KOH·5H₂O [Cmm2, #35]
functional: r2SCAN+rVV10
mean atomic volume: 7.3 Å3/atom

Ce2Co5B2 [R-3m]
functional: PBE
magnetic moment: 0.00 μB per atom

Co₂SiW [Cm, #8]
functional: r²SCAN
mean atomic volume: 11.7 Å3/atom

BaCrH₆Ru [Cc, #9]
functional: r²SCAN
mean atomic volume: 11.8 Å3/atom

K3P [P63cm]
functional: HSEsol
mean atomic volume: 33.9 Å3/atom

H₅Pd₂Ta₅ [I4mm, #107]
functional: r²SCAN
ΔHf: -0.20 eV per atom

BaSrHf2O6 [Pmc21]
functional: r²SCAN
computed band gap: 4.43 eV

N₂Sr₂Zr [P3̄m1, #164]
functional: vdW-DF-cx
computed band gap: 0.00 eV

γ-tin nitride
functional: PBE
magnetic moment: 0.00 μB per atom

YSc2Ge [I-4]
functional: r²SCAN
mean atomic volume: 24.1 Å3/atom

B₂PS₃W [P3̄m1, #164]
functional: HSE06
computed band gap: 0.84 eV

Al₂GdPd [Cmcm, #63]
functional: r²SCAN
ΔHf: -0.79 eV per atom

Cs2TiO3 [Cmcm]
functional: r²SCAN
magnetic moment: 0.00 μB per atom

Cs₃F [Pm3̄m, #221]
functional: r2SCAN+rVV10
magnetic moment: 0.00 μB per atom

CoKO₂ [I4̄2d, #122], double counting: following, kelvin: 600
functional: PBEsol+DMFT at 600 K, paramagnetic
energy gap from paramagnetic DMFT: 2.0 eV
max. long-lived local moment mz (DMFT, PM phase): 3.6 Bohr magnetons
largest instantaneous local magnetic moment along one axis from DMFT: 3.68 Bohr magnetons

HO₂SrV [P4/mmm, #123], transition: Néel
functional: PBE force theorem, Monte Carlo
Néel temperature from the magnetic force theorem: 258 K
experimental value: Néel temperature = 378 K